1. the reaction N2O* → NO* + N* on Ru(0001) precovered with 1.3 PhEt per nm², 1.59 nm² cell, PhEt: ethylbenzene: r²SCAN+rVV10//rev-vdW-DF2 (remark: the same calculation in rev-vdW-DF2 missed its lab check on clean surfaces' barriers) activation barrier from the adsorbed reactant 0.14 eV, reverse activation barrier from the separately adsorbed products 2.37 eV, energy of the transition state relative to the gas-phase reactant -1.53 eV
2. reaction Mo(C6H6)(CO)3* → Mo(cyclo[CCHCHCHCHCH])(CO)3* + H* on Mo(110) precovered with 11.4 O per nm², lateral cell area: 1.75 nm²: RPBE//rev-vdW-DF2 (remark: the layer rearranges into a higher form than its reference, and a lower one may exist; the layer has a lower arrangement that the search missed; the reactant is unbound in this method, so this means little) activation barrier from the adsorbed reactant 1.91 eV